Ti3Rh2Zn (P4/mmm) by DFT-r2SCAN → resistivity times mean free path along worst axis 17.7 ×10⁻¹⁶ Ω m²
Zn₄Pt₃MgSr₂ (P4̄m2) by DFT-r2SCAN → permittivity at 633 nm (ε1) -10, permittivity at 633 nm (ε2) 18
IrCdNa₂Cl₈ (P2/m) by r2SCAN+rVV10 → volume 23.9 Å³/atom
C₆H₄Cu₂N₄S₂ (P2₁/c) by r2SCAN+rVV10 → volume 12.8 Å³/atom